| Formula | Space group | Method | Result |
|---|---|---|---|
| Bi2 Cu1 O7 S1 | C2/c, No. 15 | r2SCAN | band-gap shift per unit pressure 14.2 meV/GPa; theoretical band gap volume deformation potential -0.83 eV; d(log moment)/d(log volume) 0.06; B 58.5 GPa |
| Cr1 Mn1 O6 Te1 | C2/c, No. 15 | r2SCAN+U | density-of-states mass of conduction electrons 2.0 m_e; effective density of states in the conduction band at 300 K 7.3e+19 per cm³; CB1–CB2 separation within the CBM spin channel 0.39 eV; separation between E_c↑ and E_c↓ 2.09 eV; hole effective mass 4.3 m_e; DOS effective mass m*_DOS (holes) 5.4 m_e |
| B2 Hf1 V1 | Amm2, No. 38 | r2SCAN | atomic volume 11.0 A^3/atom |
| O6 Pt2 Rb2 Zn1 | C2/m, No. 12 | r2SCAN | conduction-band effective mass 1.70 m_e |